Calculated properties

GaN (gallium(III) nitride), Ta_Ga, charge +1, spin 1/2, about Cs symmetry, nucleus: Ga with 4 N at 1.93 to 1.97 Å, 3.28 Å from the atom with the most spin, mean of 2 alike; r2SCAN on HSE06 geometries (remark: the isotropic part lacks core polarization; in a test radical the isotropic part was over 25% off the all-electron value); isotropic hyperfine parameter a(⁶⁹Ga): 49.5 MHz; Ga-69 dipolar hyperfine constant A_dip (A∥ = A_iso + 2A_dip): 2.14 MHz
monoclinic gallia, F_O–Fe_Ga pair, charge +1, spin 5/2, on the O site with 3 Ga at a mean 1.91 Å and the Ga site with 6 O at a mean 2.00 Å, about C1 symmetry, nucleus: Ga with 4 O at 1.83 to 1.86 Å, 3.35 Å from the atom with the most spin; DD-PBE0 on HSE06 geometries (remark: the isotropic part lacks core polarization); isotropic hyperfine parameter a(⁶⁹Ga): 6.34 MHz; Ga-69 dipolar hyperfine constant A_dip (A∥ = A_iso + 2A_dip): 0.87 MHz
zinc-blende GaAs (F-43m), Ga on As's site next to Ga on As's site, charge -1, spin 1/2, about C1 symmetry, nucleus: Ga with 3 As at 2.45 Å and 1 Ga at 2.55 Å, 2.55 Å from the atom with the most spin; r2SCAN on HSE06 geometries (remark: sensitive to the k-mesh; the isotropic part lacks core polarization; in a test radical the isotropic part was over 25% off the all-electron value); isotropic hyperfine parameter a(⁶⁹Ga): 208 MHz; Ga-69 dipolar hyperfine constant A_dip (A∥ = A_iso + 2A_dip): 54.9 MHz
GaP (gallium(III) phosphide), Mg_Ga–V_P pair, charge -3, spin 1/2, about Cs symmetry, nucleus: Ga with 4 P at 2.35 to 2.38 Å, 4.17 Å from the atom with the most spin, mean of 2 alike; PBEsol on HSE06 geometries (remark: the isotropic part lacks core polarization); isotropic hyperfine parameter a(⁶⁹Ga): 129 MHz; Ga-69 dipolar hyperfine constant A_dip (A∥ = A_iso + 2A_dip): 5.83 MHz